Simulation summary

Task: estimate the r2SCAN result for an extra B atom in amorphous Ta2N (in one cell, at the most stable site, with nearby atoms Ta 2.30, Ta 2.33, Ta 2.40, Ta 2.42, Ta 2.43, Ta 2.44, Ta 2.56, Ta 2.62 Å away) (remark: a most stable site has a host atom moved to another place, and a lower one may have been missed; a learned potential made the glass).
Answer: q$_{Bader}$(B) -1.62 e, estimated boron partial volume v_B 7.0 Å3 and displacement of the most displaced host atom (N) 4.02 angstrom

Q: What does r2SCAN give for the (B$_\text{N}$–B$_\text{N}$) defect complex in h-BN (at the measured lattice, charge 0, atom: B with 4 B at 1.53 to 1.75 Å, part of the defect)?
A: The net Bader charge on B in the ground state is -0.02 e and the Δq$_{Bader}$(B) relative to the pristine bulk is -2.24 e.

Q: What does r2SCAN on r2SCAN+rVV10 geometries give for a B atom (in B2H3; bonded to 2 H and B, and to 2 Pt of the surface; one of 2 alike) of reacted B2H6 (split into B2H3 (on Pt) and 3 × H (on Pt)) on bare Pt(111) (coverage 0.94 per nm²) (remark: other products may be lower)?
A: The B Bader charge (ground state) is 1.32 e, the final-state partial charge on B from Bader analysis, including the charge of the core hole is -0.27 e and the core-hole-induced increase in the adsorbate's Bader electron count (overestimates CT) is 1.43.

Task: estimate the r2SCAN result for one B atom captured by the N monovacancy in TiAlN$_2$ (titanium aluminum nitride) [I4$_1$/amd] (B coordinated by 3 Ti and 3 Al).
Answer: B Bader charge -2.39 e and V$_{Bader}$(B) 14.1 Å3